Simulation summary

Compound & Symmetry & System & Theory & Volume [Å³/atom] \\
\hline
SrCu3Ge4O12 & Im-3 & (001) plane strained biaxially by +2% & DFT-r2SCAN & 9.9 \\
MoReS4 & P-6m2 & at 1 GPa & r²SCAN+rVV10 & 17.7 \\